Computed values

When Pt at the Σ7 (21-30)[0001] symmetric tilt grain boundary in hcp Ru (one solute atom per 0.61 nm²) is calculated with r²SCAN (remark: only its sign was checked against measurements; the host has moments that may be an artifact), the Rice-Wang change in work of separation per solute atom, solute left in its as-cleaved position (negative if embrittling) is -0.19 eV and the W_sep(segregated) − W_sep(clean), as-cleaved solute position is -0.05 J/m2. When HCOOH adsorbed on a bare GaAs(110) slab (0.74 intact molecules per nm²) is calculated with r²SCAN+rVV10, the shortest O-Ga bond length between adsorbate and surface is 2.06 Å, the largest change in C–O bond distance upon adsorption is -0.042 Å, the largest change in O–H bond distance upon adsorption is 0.027 Å and the largest change in C–H bond distance upon adsorption is -0.005 Å. We ran ωB97M-V/C-PCM//B3LYP-D4 on the reaction of Al(OH)F(H2O)–NHAl(OH)2(H2O) (model compound for AlN) with HF and the H3O⁺ ion that cleaves the Al–N linkage in water (3 extra explicit H2O, [preassociated etchant] = 1 M, via initial coordination of the entering group to the metal) (remark: this method missed its lab check; includes the metal's uptake of water; the metal may hold too few waters; forms with a further bridge, which can be much lower, were left out) and found that its ΔG_RC relative to isolated reactants (T = 25 °C) is -77.3 kJ/mol, its ΔG‡(TS1) vs. separated reactants (Al–F formation, 25 °C) is -63.2 kJ/mol, its Gibbs free energy of the intermediate (bond intact, new non-water ligand on the metal) relative to the separated reactants at 25 °C is -102.8 kJ/mol, its G(TS2) − G(separated reactants) for the Al–N bond-breaking step at 25 °C is -48.1 kJ/mol and its ΔG of the product complex vs. separated reactants (25 °C) is -173.6 kJ/mol. We ran PBE0-D3(BJ)//ωB97X-D3(BJ) on gaseous VCl3(NEt2)⁺ (singlet, cation of: trichloro(diethylamido)vanadium) (remark: the ion is at best metastable) and found that its E_el(S = 1) − E_el(S = 0) is 0.47 eV. When MoH2(EtCp)2 adsorbed on Mo(110) precovered with 1.7 (EtCp) per nm² (slab cell with a surface area of 1.75 nm²) is calculated with RPBE//rev-vdW-DF2 (remark: the same calculation in rev-vdW-DF2 missed its lab check on clean surfaces; an adsorbate's ring lies on the surface, and has nearly left its metal), the energy of adsorption (negative = exothermic) is -0.44 eV. When dissociative electron capture by SiH(NiPr2) in the gas phase giving SiH + NiPr2⁻ is calculated with CCSD(T)//ωB97X-D3(BJ) (remark: not checked against measurements), the thermodynamic threshold energy at 0 K is 3.24 eV. We ran BEEF-vdW + harmonic transition-state theory on rescaled rev-vdW-DF2 geometries and vibrations on S diffusion into the Pd(111) surface (S coverage 1.7 atoms/nm², from the most stable surface site to the most stable subsurface site up to 2.15 Å deep) (remark: not checked against measurements) and found that its log10 of the rate coefficient in 1/s at 200 °C is -2.4, its log10 of the rate coefficient in 1/s at 300 °C is 0.2 and its log10 of the rate coefficient in 1/s at 400 °C is 2.1. When a nitrogen-for-oxygen substitution in cubic scandium(III) oxide (net magnetization 1 μB (q = +2), 0 μB (q = +1)) is calculated with HSE06 + one-dimensional multiphonon theory (remark: such values missed their lab check badly, and real capture can be far faster), the hole trapping cross-section at 300 K, direct multiphonon mechanism, trap charge +1 before capture is 3.1e-19 cm², the hole trapping cross-section at 150 K, direct multiphonon mechanism, trap charge +1 before capture is 4.6e-20 cm², the hole trapping cross-section at 450 K, direct multiphonon mechanism, trap charge +1 before capture is 8.1e-19 cm², the C_p (300 K, direct multiphonon capture, defect charge q = +1 before capture) is 1.4e-12 cm³/s and the activation energy of the hole capture cross section near 300 K for charge state +1 is 0.06 eV. When hydrogen at an interstitial site neighboring a scandium-for-aluminum substitution in aluminum nitride (spin magnetic moments of 0 and 1 μB in charge states +1 and 0, respectively, metastable in charge state +1) is calculated with r²SCAN + one-dimensional multiphonon theory with HSE06 coupling (remark: one charge is never the lowest (negative U); one vibration describes it poorly; depends on where the coupling is taken; such values missed their lab check badly, and real capture can be far faster), the hole trapping cross-section at 300 K, direct multiphonon mechanism, trap charge 0 before capture is 3.2e-15 cm². When the Si primary knock-on atom (PKA) in silicon dioxide (α-quartz structure, PKA coordinated by 4 O, 180-atom supercell, T = 0 K, recoil direction ~3° from [11-20] and 56° from the direction to a bonded neighbor, impact parameter 0.3 Å to the Si atom 4.9 Å ahead, single trajectory at a PKA energy of 35.7 eV) is calculated with r²SCAN molecular dynamics, the recoil atom displacement after 3.59 fs is 0.55 Å, the recoil atom displacement after 5.06 fs is 0.76 Å, the recoil atom displacement after 7.37 fs is 1.07 Å, the recoil atom displacement after 11.52 fs is 1.60 Å, the recoil atom displacement after 16.96 fs is 2.22 Å and the recoil atom displacement after 24.45 fs is 2.90 Å. We ran r²SCAN+rVV10 on Si2H6 adsorbate on a substrate-free WSe2 monolayer (0.66 intact molecules per nm²) and found that its shortest non-bonded adsorbate Si to surface Se distance is 3.71 Å, its largest Si-Si bond length change, adsorbed minus free molecule is 0.013 Å and its largest change in Si–H bond distance upon adsorption is 0.001 Å. We ran r²SCAN-D4//ωB97X-D3(BJ) on the vapor-phase oxidative addition Rh(Me-amd)(CO)2 + N2H4 ⟶ Rh(Me-amd)(NH2)2(CO)2 (Me-amd: N,N'-dimethylacetamidinate) (remark: the same calculation in ωB97M-V missed its lab check on transition metals' reaction enthalpies) and found that its 298 K reaction enthalpy is -17.3 kJ/mol. When an oxygen vacancy neighboring a scandium-for-hafnium substitution in baddeleyite-type hafnium dioxide (charge 0, spin 1/2, on the O site with 3 Hf at a mean 2.08 Å, about C1 symmetry, nucleus: Hf with 6 O at 2.03 to 2.22 Å, with the most spin) is calculated with PBEsol on HSE06 geometries (remark: hardly checked against measurements for such a metal; the orbital term is left out, and may be large; the isotropic part lacks core polarization), the ¹⁷⁷Hf isotropic hyperfine parameter a_iso is 179 MHz and the ¹⁷⁷Hf anisotropic hyperfine parameter b (A∥ = a + 2b) is 13.4 MHz. When the Ir(acac)3* → Ir(acac)2* + acac* step on iridium (111) bearing 3.7 adsorbed CH3 per nm² (1.61 nm² cell, acac: acetylacetonate) is calculated with r²SCAN+rVV10//rev-vdW-DF2 (remark: the same calculation in rev-vdW-DF2 missed its lab check on clean surfaces' barriers; DFT didn't follow the whole path), the activation energy (E_a) relative to the adsorbed reactant state is 1.46 eV. We ran r²SCAN+rVV10 on a 5-atom In cluster on bare C54-TiSi2(001) (lowest form found, unreacted with the surface) (remark: this method missed its lab check; the thin slab distorts; the surface is metastable, as it has a lower form) and found that its energy released per atom on forming the adsorbed cluster from free gas-phase atoms (positive if exothermic) is 2.83 eV. When a single Pt adatom on a pseudomorphic Ag bilayer on Pt(111) is calculated with PBEsol (remark: the same calculation in r2SCAN+rVV10 missed its lab check on metal adatoms; the added element's arrangement is assumed), the adatom adsorption energy E_ads (gas-phase atom as zero, negative if bound) is -4.219 eV.